Task: estimate the ωB97X-D3(BJ) result for gaseous Ir(Me-amd) (name: (N,N'-dimethylacetamidinato)iridium).
Answer: Hirshfeld charge q(Ir) -0.06 e and Hirshfeld charge on the N,N'-dimethylacetamidinato ligand 0.06 e

Q: What does ωB97X-D3(BJ) give for gaseous Ir(hfac)(C2H4)2 (name: bis(ethylene)(hexafluoroacetylacetonato)iridium)?
A: The Hirshfeld charge q(Ir) is 0.22 e, the Hirshfeld charge on the hexafluoroacetylacetonato ligand is -0.20 e and the Hirshfeld charge on each ethylene ligand is -0.01 e.

Q: What does ωB97X-D3(BJ) give for gaseous IrCp(C2H4)(CO)⁻ (doublet, anion of: carbonyl(cyclopentadienyl)(ethylene)iridium) (remark: the ion is at best metastable)?
A: The Hirshfeld charge q(Ir) is 0.09 e, the net Hirshfeld charge on the C₅H₅ ligand is -0.38 e, the stockholder (Hirshfeld) charge on the coordinated ethene is -0.32 e, the carbonyl ligand Hirshfeld charge q(CO) is -0.40 e, the Hirshfeld spin population on the Ir atom is 0.29 and the Hirshfeld spin population of the cyclopentadienyl (Cp) group is 0.12.

Q: What does ωB97X-D3(BJ) give for gaseous IrH(CO)4 (name: tetracarbonylhydridoiridium)?
A: The Hirshfeld charge q(Ir) is 0.01 e, the Hirshfeld charge q(H) is -0.03 e, the lowest sum of C and O Hirshfeld charges within one carbonyl ligand is -0.01 e and the maximum Hirshfeld ligand charge q_max(CO) is 0.05 e.

Task: estimate the ωB97X-D3(BJ) result for gaseous IrF(CO)⁺ (doublet, cation of: carbonylfluoroiridium).
Answer: Hirshfeld charge q(Ir) 0.78 e, Hirshfeld charge q(F) -0.07 e, carbonyl ligand Hirshfeld charge q(CO) 0.29 e, Hirshfeld spin population on the Ir atom 0.89, Hirshfeld spin population on the F atom 0.12 and Hirshfeld spin on the bound CO -0.01

Task: estimate the ωB97X-D3(BJ) result for gaseous IrCp(CO)(PF3)⁺ (doublet, cation of: carbonyl(cyclopentadienyl)(trifluorophosphine)iridium).
Answer: Hirshfeld charge q(Ir) 0.15 e, net Hirshfeld charge on the C₅H₅ ligand 0.45 e, carbonyl ligand Hirshfeld charge q(CO) 0.14 e, PF3 Hirshfeld charge 0.26 e, Hirshfeld spin population on the Ir atom 0.57 and Hirshfeld spin population of the cyclopentadienyl (Cp) group 0.27

Task: estimate the ωB97X-D3(BJ) result for gaseous IrCl4⁻ (triplet, anion of: iridium tetrachloride).
Answer: Hirshfeld charge q(Ir) 0.18 e, Hirshfeld net atomic charge on each chlorine -0.30 e, Hirshfeld spin population on the Ir atom 1.52 and Hirshfeld ρs per Cl atom 0.12

Q: What does ωB97X-D3(BJ) give for gaseous IrHCl⁺ (triplet, cation of: chlorohydridoiridium)?
A: The Hirshfeld charge q(Ir) is 0.77 e, the Hirshfeld charge q(H) is 0.08 e, the Hirshfeld charge q(Cl) is 0.15 e, the Hirshfeld spin population on the Ir atom is 1.69, the Hirshfeld spin population on the H atom is -0.01 and the Hirshfeld spin population on the Cl atom is 0.32.

Q: What does ωB97X-D3(BJ) give for gaseous Ir(CNMe)⁻ (singlet, anion of: (methyl isocyanide)iridium)?
A: The Hirshfeld charge q(Ir) is -0.59 e and the Hirshfeld charge on the methyl isocyanide ligand is -0.41 e.

Q: What does ωB97X-D3(BJ) give for gaseous IrCp(thf) (name: (cyclopentadienyl)(tetrahydrofuran)iridium) (remark: a ground state's spin is unsure)?
A: The Hirshfeld charge q(Ir) is -0.09 e, the net Hirshfeld charge on the C₅H₅ ligand is -0.15 e, the Hirshfeld charge on the tetrahydrofuran ligand is 0.24 e, the Hirshfeld spin population on the Ir atom is 1.55, the Hirshfeld spin population of the cyclopentadienyl (Cp) group is 0.36 and the Hirshfeld spin population on the tetrahydrofuran ligand is 0.09.

Task: estimate the ωB97X-D3(BJ) result for gaseous IrCp(CO) (name: carbonyl(cyclopentadienyl)iridium) (remark: a ground state's spin is unsure).
Answer: Hirshfeld charge q(Ir) 0.03 e, net Hirshfeld charge on the C₅H₅ ligand 0.04 e, carbonyl ligand Hirshfeld charge q(CO) -0.07 e, Hirshfeld spin population on the Ir atom 1.43, Hirshfeld spin population of the cyclopentadienyl (Cp) group 0.38 and Hirshfeld spin on the bound CO 0.19

Q: What does ωB97X-D3(BJ) give for gaseous Ir(allyl)2⁺ (singlet, cation of: bis(allyl)iridium)?
A: The Hirshfeld charge q(Ir) is 0.35 e and the Hirshfeld charge on each allyl ligand is 0.33 e.

Task: estimate the ωB97X-D3(BJ) result for gaseous Ir(MeCp)(CO) (name: carbonyl(methylcyclopentadienyl)iridium) (remark: a ground state's spin is unsure).
Answer: Hirshfeld charge q(Ir) 0.02 e, total Hirshfeld charge of the CH₃C₅H₄ fragment 0.06 e, carbonyl ligand Hirshfeld charge q(CO) -0.08 e, Hirshfeld spin population on the Ir atom 1.40, sum of Hirshfeld atomic spin populations over the methylcyclopentadienyl (MeCp) ligand 0.39 and Hirshfeld spin on the bound CO 0.20

Q: What does ωB97X-D3(BJ) give for gaseous Ir(OH)2⁻ (triplet, anion of: dihydroxoiridium)?
A: The Hirshfeld charge q(Ir) is -0.34 e, the net charge of each hydroxo group from Hirshfeld population analysis is -0.33 e, the Hirshfeld spin population on the Ir atom is 1.68 and the Hirshfeld spin per OH ligand is 0.16.

Q: What does ωB97X-D3(BJ) give for gaseous Ir(C2H4)2⁻ (singlet, anion of: bis(ethylene)iridium)?
A: The Hirshfeld charge q(Ir) is -0.14 e and the Hirshfeld charge on each ethylene ligand is -0.43 e.

Q: What does ωB97X-D3(BJ) give for gaseous IrF2(OH)⁺ (doublet, cation of: difluoro(hydroxo)iridium)?
A: The Hirshfeld charge q(Ir) is 0.87 e, the Hirshfeld net atomic charge on each fluorine is -0.02 e, the Hirshfeld charge of the hydroxo ligand is 0.17 e, the Hirshfeld spin population on the Ir atom is 0.79, the Hirshfeld ρs per F atom is 0.12 and the Hirshfeld spin population on the hydroxo ligand is -0.03.

Q: What does ωB97X-D3(BJ) give for gaseous IrI(CO) (name: carbonyliodoiridium) (remark: a ground state's spin is unsure)?
A: The Hirshfeld charge q(Ir) is 0.24 e, the Hirshfeld charge q(I) is -0.24 e, the carbonyl ligand Hirshfeld charge q(CO) is 0.00 e, the Hirshfeld spin population on the Ir atom is 1.92, the Hirshfeld spin population on the I atom is 0.05 and the Hirshfeld spin on the bound CO is 0.03.

Task: estimate the ωB97X-D3(BJ) result for gaseous IrO2Cl2⁺ (singlet, cation of: dichlorodioxoiridium).
Answer: Hirshfeld charge q(Ir) 0.85 e, Hirshfeld net atomic charge on each oxygen -0.05 e and Hirshfeld net atomic charge on each chlorine 0.13 e

Task: estimate the ωB97X-D3(BJ) result for gaseous IrI⁺ (quartet, cation of: iridium monoiodide) (remark: the ion may have a lower form).
Answer: Hirshfeld charge q(Ir) 0.59 e, Hirshfeld charge q(I) 0.41 e, Hirshfeld spin population on the Ir atom 2.31 and Hirshfeld spin population on the I atom 0.69

Q: What does ωB97X-D3(BJ) give for gaseous IrF(CO)3 (name: tricarbonylfluoroiridium)?
A: The Hirshfeld charge q(Ir) is 0.08 e, the Hirshfeld charge q(F) is -0.33 e, the lowest sum of C and O Hirshfeld charges within one carbonyl ligand is -0.02 e and the maximum Hirshfeld ligand charge q_max(CO) is 0.14 e.

Q: What does ωB97X-D3(BJ) give for gaseous IrMeF⁺ (singlet, rearranged, cation of: fluoro(methyl)iridium)?
A: The Hirshfeld charge q(Ir) is 0.58 e and the Hirshfeld charge q(F) is -0.12 e.

Q: What does ωB97X-D3(BJ) give for gaseous Ir(O2CH)⁺ (doublet, cation of: (formato)iridium)?
A: The Hirshfeld charge q(Ir) is 0.81 e, the Hirshfeld charge on the formato ligand is 0.19 e, the Hirshfeld spin population on the Ir atom is 1.00 and the Hirshfeld spin population on the formato ligand is 0.00.

Q: What does ωB97X-D3(BJ) give for gaseous Ir(PMe3)⁻ (singlet, anion of: (trimethylphosphine)iridium) (remark: a ground state's spin is unsure; more diffuse functions might bind the anion more; the ion is at best metastable)?
A: The Hirshfeld charge q(Ir) is -0.79 e and the Hirshfeld charge on the trimethylphosphine ligand is -0.21 e.

Q: What does ωB97X-D3(BJ) give for gaseous Ir(NMe2)2⁺ (triplet, cation of: bis(dimethylamido)iridium) (remark: a ground state's spin is unsure)?
A: The Hirshfeld charge q(Ir) is 0.47 e, the sum of Hirshfeld atomic charges within each NMe2 ligand is 0.26 e, the Hirshfeld spin population on the Ir atom is 1.38 and the net Hirshfeld spin per N(CH3)2 fragment is 0.31.